DFT results

According to TASK, intermetallic Zr₂TiV₆Mn₃ (Immm) has a density of states within about 0.4 eV of the Fermi level of 0.953 states/eV per atom.
At the GFN1-xTB (tight binding) level, Al₅P₂As₃ (I-4m2) (at 2 GPa) shows a volume of 20.9 Å³ per atom.
At the MACE-MPA-0 (machine-learned potential) level, Cr2TaMoC4 (P2/m) shows a lowest optical phonon at the zone centre (negative if imaginary) of -127.4 cm⁻¹.
At the PBEsol+DMFT level, the chromium tungsten nitride CrWN₂ (Cm) (-2.25% biaxial strain in the (001) plane, other dimensions held) shows a largest lasting moment of a d shell in the paramagnet of 1.701 μB, a largest instantaneous moment of a d shell of 2.401 μB and a mass enhancement of the quasiparticles of 3.594.